Calculated properties

crystal & system & functional & remark & energy of the activated complex (ref. charge-neutral passivated site alone and free HF) [eV] & energy of the final state with respect to the neutral passivated site alone and a free HF molecule [eV] & reaction energy referenced to isolated reactants, with the products fully separated [eV] \\
\hline
Si dangling bond backed by two Si and one Ge near the SiO2/Si0.5Ge0.5(001) interface, with the Si0.5Ge0.5 strained to Si & 0.8 Å into the Si0.5Ge0.5 from interface 2, total charge 0, reaction: Si-H + HF → Si-F + H2 & HISS & one path at one site in one model; not checked against measurements & 1.74 & -0.18 & -0.76 \\